## La₂Bi₂O₄TeSe in Pm
DFT-PBEsol results
formation energy: -2.02 eV per atom

## RhPt₃Zn₄ in P4/mmm
r2SCAN+SOC results
formation energy: -0.56 eV per atom

## RuZnCd5 in Immm
PET-OMat-S (machine-learned potential) results
formation energy: 0.07 eV per atom

## Hf₂NbTe₆ in C2/m
HSE06+D3(BJ) results
remark: doubtful: it includes the strain energy of another functional's geometry
formation energy: -0.75 eV per atom